crystal & space group & case & theory & remark & result \\
\hline
Co4Ni & Immm & +2.4% biaxial strain in the (100) plane, other dimensions held & r2SCAN & - & density of states within about 0.2 eV of the Fermi level 0.889 states/eV per atom; spin polarisation near the Fermi level -68.10 %; largest spin moment on one atom 2.013 μB; energy relative to the unstrained cell 18.79 meV/atom; mean in-plane stress, positive in tension 11.00 GPa \\
orthorhombic BaCaMg & Imma & - & vdW-DF2 & - & density of states within about 0.2 eV of the Fermi level 1.249 states/eV per atom \\
BaCa4Cd & P4/mmm & +3% biaxial strain in the (001) plane & MS-B86bl & - & density of states within about 0.2 eV of the Fermi level 1.012 states/eV per atom; mean in-plane stress, positive in tension 0.840 GPa \\
hexagonal AlNiP & P-6m2 & in the unit cell of MgNiP & r2SCAN & - & density of states within about 0.2 eV of the Fermi level 0.419 states/eV per atom; mean Fermi velocity 7.437 10⁵ m/s; largest spin moment on one atom 0.000 μB \\
trigonal Rh3Ag2Sb & P-3m1 & ε_biax = -2.4% in the (0001) plane & HSE06 & - & density of states within about 0.2 eV of the Fermi level 0.504 states/eV per atom; energy relative to the unstrained cell 20.44 meV/atom; mean in-plane stress, positive in tension -9.128 GPa \\
cubic YTiAl4 & F-43m & - & WC & - & density of states within about 0.2 eV of the Fermi level 0.484 states/eV per atom \\
tetragonal Mo3RhPt2 & P4/mmm & - & WC & - & density of states within about 0.2 eV of the Fermi level 0.751 states/eV per atom \\
Pt4AgTiCu4 & Pmmm & -4.5% biaxial strain in the (100) plane & LDA & - & density of states within about 0.2 eV of the Fermi level 0.402 states/eV per atom \\
rhombohedral zinc germanium arsenide & R3m & in the unit cell of ZnSnAs2 & HSE06 & - & density of states within about 0.2 eV of the Fermi level 0.077 states/eV per atom \\
orthorhombic ordered Mo1.5W0.5N & Pmm2 & under uniaxial strain of +2% in the [001] direction & r2SCAN & - & density of states within about 0.2 eV of the Fermi level 0.365 states/eV per atom; energy relative to the unstrained cell 6.886 meV/atom; uniaxial stress, positive in tension 9.162 GPa \\
cubic Li7Zn & Fm-3m & - & r2SCAN & - & density of states within about 0.2 eV of the Fermi level 0.452 states/eV per atom \\
HfTi3Zn2 & P-3m1 & on the lattice of HfTi3Al2 & HSE06 & - & density of states within about 0.2 eV of the Fermi level 0.317 states/eV per atom; spin polarisation near the Fermi level -17.66 %; largest spin moment on one atom 1.304 μB \\
Ca2AlSi & Amm2 & on the lattice of Ca2GaSi & SCAN & - & density of states within about 0.2 eV of the Fermi level 0.293 states/eV per atom; mean Fermi velocity 4.450 10⁵ m/s \\
monoclinic nickel trialuminide & C2/m & under uniaxial strain of +1% in the [100] direction & PBEsol & - & density of states within about 0.2 eV of the Fermi level 0.474 states/eV per atom; mean Fermi velocity 6.687 10⁵ m/s; energy relative to the unstrained cell 0.096 meV/atom; uniaxial stress, positive in tension 0.417 GPa \\
rhombohedral La2FeZnO6 & R-3 & at a pressure of 15 GPa & PBEsol & - & density of states within about 0.2 eV of the Fermi level 0.515 states/eV per atom; spin polarisation near the Fermi level -100 %; largest spin moment on one atom 1.593 μB \\
orthorhombic W2RuNi & Pmm2 & - & r2SCAN & doubtful: the average over energy may be far from the value at the Fermi level itself, and can even change the other way & density of states within about 0.2 eV of the Fermi level 0.873 states/eV per atom \\
tetragonal HfAu4Zn3 & P4/mmm & - & sX-LDA & - & density of states within about 0.2 eV of the Fermi level 0.392 states/eV per atom \\
cubic TiPtCuAl & F-43m & in the unit cell of TiNiCuAl & PBEsol & - & density of states within about 0.2 eV of the Fermi level 0.338 states/eV per atom; mean Fermi velocity 2.480 10⁵ m/s; Drude plasma energy (mean over directions) 1.572 eV; resistivity times mean free path, ρλ (mean over directions) 41.26 10⁻¹⁶ Ω m² \\
orthorhombic ordered W0.75Mo0.25 & Cmmm & in the unit cell of W3Cr & r2SCAN+rVV10 & - & density of states within about 0.2 eV of the Fermi level 0.435 states/eV per atom; mean Fermi velocity 8.300 10⁵ m/s \\
211 MAX phase vanadium aluminum carbide & - & ε_biax = -1.5% in the (10-10) plane & r2SCAN+D3(BJ)-ATM & - & density of states within about 0.2 eV of the Fermi level 0.520 states/eV per atom; energy relative to the unstrained cell 6.831 meV/atom; mean in-plane stress, positive in tension -6.459 GPa \\
rhombohedral Zr2CSn & R-3m & - & optB86b-vdW & - & density of states within about 0.2 eV of the Fermi level 0.531 states/eV per atom; mean Fermi velocity 4.710 10⁵ m/s \\
rhombohedral Ca2Pd3Ge & R-3m & - & SCAN & - & density of states within about 0.2 eV of the Fermi level 0.305 states/eV per atom \\
cubic CaCu4In & F-43m & under uniaxial strain of +1.5% in the [001] direction, other dimensions fixed & r2SCAN & - & density of states within about 0.2 eV of the Fermi level 0.455 states/eV per atom; energy relative to the unstrained cell 1.557 meV/atom; uniaxial stress, positive in tension 2.087 GPa \\
tetragonal ZrInZn2 & I-4m2 & - & r2SCAN & - & density of states within about 0.2 eV of the Fermi level 0.746 states/eV per atom; mean Fermi velocity 4.567 10⁵ m/s; Drude plasma energy (mean over directions) 5.348 eV; Drude plasma energy (in the basal plane) 5.011 eV; Drude plasma energy (along c) 5.964 eV; resistivity times mean free path, ρλ (mean over directions) 9.235 10⁻¹⁶ Ω m² \\
rhombohedral TaTi2N3 & R32 & - & HSE06 & - & density of states within about 0.2 eV of the Fermi level 0.582 states/eV per atom \\
cubic BaLaPt4 & F-43m & in the unit cell of CaLaPt4 & HSE06 & - & density of states within about 0.2 eV of the Fermi level 0.535 states/eV per atom \\
hexagonal ScZrPd4Ga2 & P-6m2 & - & r2SCAN & - & density of states within about 0.2 eV of the Fermi level 0.604 states/eV per atom \\
tetragonal Ta5Pd2 & I4/mmm & - & OFR2 & - & density of states within about 0.2 eV of the Fermi level 0.829 states/eV per atom \\
CaYSe2 & P4/mmm & - & LDA & - & density of states within about 0.2 eV of the Fermi level 0.288 states/eV per atom; mean Fermi velocity 8.080 10⁵ m/s; shear modulus (Hill average) 45.81 GPa; Young's modulus (Hill average) 114.4 GPa; elastic constant C11 132.5 GPa; elastic constant C12 77.37 GPa \\
orthorhombic HfZr2TiN4 & Pmmm & - & PBEsol & - & density of states within about 0.2 eV of the Fermi level 0.350 states/eV per atom; shear modulus (Hill average) 168.1 GPa; Young's modulus (Hill average) 418.4 GPa; Poisson's ratio (Hill average) 0.245; longitudinal speed of sound in a polycrystal 7.583 km/s; transverse speed of sound in a polycrystal 4.408 km/s \\
tetragonal Mg2YSi2 & P4/mmm & +1.6% biaxial (001) strain at constant perpendicular cell length & SCAN & - & density of states within about 0.2 eV of the Fermi level 0.312 states/eV per atom \\
trigonal Ca2YS3 & P-3m1 & under uniaxial strain of -3% in the [0001] direction & LDA & - & density of states within about 0.2 eV of the Fermi level 0.214 states/eV per atom; energy relative to the unstrained cell 5.843 meV/atom; uniaxial stress, positive in tension -2.930 GPa \\